| Crystal | Symmetry | System | Theory | Remark | Result |
|---|---|---|---|---|---|
| AlSb | F-43m | S on Sb's site | DD-RSH-CAM | this method missed its lab check on levels | 0–0 transition energy for hole capture starting from charge state 0 1.47 eV; lattice reorganization energy λ (h⁺ capture, initial q = 0) 0.10 eV; emission peak energy for radiative hole capture in charge state 0 1.37 eV; photoluminescence linewidth at 300 K for recombination of a valence-band hole with the defect in charge state 0 0.17 eV |
| zinc-blende GeSi | F-43m | Pb on Si's site, ordered model, neutral, 1e20 defects/cm³ | PBEsol (partly with r2SCAN force constants) + T-matrix and Boltzmann transport | the same calculation in r2SCAN missed its lab check; the real, disordered material conducts heat much less well | lattice thermal conductivity at 300 K with defect scattering from the mass difference only 38.5 W/(m·K); κ_L (300 K, defect IFC perturbation only) 75.3 W/(m·K) |